Nb(110) whose terrace holds 0.8 F atoms per nm², etch step *NbOF + *F → NbOF2(g) (the Nb is an adatom, and takes F from the terrace), 1.23 nm² cell by rev-vdW-DF2//r²SCAN+rVV10 (remark: not checked against measurements; a higher saddle may lie on the way; the open-shell product is less sure) → overall activation energy with desorption included, taken as the largest climb from any state to a later one 4.44 eV
outward migration of O at the Si-terminated (111) face of C54-phase TiSi2, axes a < b < c, 1.5 O atoms/nm², from its most stable site up to 2.15 Å deep to that on the surface by BEEF-vdW on rescaled rev-vdW-DF2 geometries (remark: not checked against measurements; the clean surface is partly reconstructed) → overall classical barrier height (ZPE excluded) 0.08 eV
low-cristobalite SiO2(101) with 4.9 single silanol groups per square nanometre, reaction O-Mo(NMe2)3* → O-MoH(NMe2)2* + MeN=CH2 (β-hydride elimination; following O-H* + Mo(NMe2)4 → O-Mo(NMe2)3* + HNMe2; the grafted Mo is bonded to one O of the surface), 1.63 nm² cell by HSE06-D3(BJ)//r²SCAN+rVV10 (remark: not checked against measurements; a structure isn't fully relaxed) → overall reaction barrier, maximum energy rise from any state to a subsequent state, including product desorption 2.15 eV
Mo(110) with 3.6 Cl per nm² on its terrace, etch step *MoCl2 + *Cl → MoCl3(g) (the Mo is an adatom, and takes Cl from the terrace), 1.12 nm² cell by r²SCAN+rVV10 (remark: not checked against measurements; a higher saddle may lie on the way; other bonds change too; the open-shell product is less sure) → overall activation energy with desorption included, taken as the largest climb from any state to a later one 6.09 eV
pristine rutile TiO2(110), etch step *OH + *OH → *O + H2O(g) (H2O forming from OH and a neighbouring OH; once the site has reacted with 2 HF), 1.15 nm² cell by rev-vdW-DF2//r²SCAN+rVV10 (remark: not checked against measurements; a better way to the gas may need less; sensitive to the slab's thickness; the initial surface may have a lower form) → overall activation energy with desorption included, taken as the largest climb from any state to a later one 1.85 eV
GaAs(110), with one OH on each top Ga and one H on each top As, etch step *Ga + *OH + HF(g) + H2O(g) → *Ga-F + H2O(g) + H2O(g) (HF turning OH into H2O, with H2O as the proton's relay), 1.35 nm² cell by HSE06-D3(BJ)//r²SCAN+rVV10 (remark: not checked against measurements; a better way to the gas may need less; the surface is metastable, as it has a lower form) → overall activation energy with desorption included, taken as the largest climb from any state to a later one 1.44 eV
outward diffusion of N at the Si-terminated TaSi2(10-12) surface, 1.0 N atoms/nm², from its most stable site 2.15 to 4.3 Å deep to that up to 2.15 Å deep by RPBE on rescaled rev-vdW-DF2 geometries (remark: not checked against measurements; the saddle leads to a state with a displaced host atom) → overall classical barrier height (ZPE excluded) 0.31 eV
outward N diffusion at Ta(110), 1.6 N atoms/nm², from its most stable site 2.15 to 4.3 Å deep to that up to 2.15 Å deep by rev-vdW-DF2 → overall classical barrier height (ZPE excluded) 1.95 eV, zero-point energy correction to the barrier -0.04 eV, rate prefactor ν at 300 °C 8.5e+12 s⁻¹
Ir(111) whose terrace holds 1.0 F atoms per nm², etch step *IrF2 + *F → IrF3(g) (the Ir is an adatom, and takes F from the terrace), 1.02 nm² cell by r²SCAN+rVV10 (remark: not checked against measurements; a higher saddle may lie on the way; a structure isn't fully relaxed; the open-shell product is less sure; the saddle may be that of another motion) → overall activation energy with desorption included, taken as the largest climb from any state to a later one 4.32 eV
NH2/NH-terminated β-Si3N4(0001) (6.0 NH2 nm⁻², 6.0 NH nm⁻²), reaction N-H* + Ti(NMe2)4 → N-Ti(NMe2)3* + HNMe2 (first ligand exchange), 1.50 nm² cell by RPBE//r²SCAN+rVV10 (remark: r2SCAN+rVV10 missed its lab check on barriers; includes a rearrangement after desorption) → overall reaction barrier, maximum energy rise from any state to a subsequent state, including product desorption 2.44 eV
N diffusion in θ-CuAl2 toward the Al-terminated (001) surface, the most weakly bound atom of an adsorbed layer of 5.5 N atoms/nm² (4 per cell), with the others left on the surface, from its most stable site up to 2.15 Å deep to that on the surface by BEEF-vdW on rescaled rev-vdW-DF2 geometries (remark: not checked against measurements; a whole plane shifted sideways, so it may depend on the slab's size; the saddle leads to a state with a displaced host atom) → overall classical barrier height (ZPE excluded) 0.98 eV
Re(0001) whose terrace holds 8.6 O atoms per nm², etch step *ReO + *O → ReO2(g) (the Re is an adatom, and takes O from the terrace), 1.05 nm² cell by r²SCAN+rVV10 (remark: not checked against measurements; the open-shell product is less sure) → overall activation energy with desorption included, taken as the largest climb from any state to a later one 5.30 eV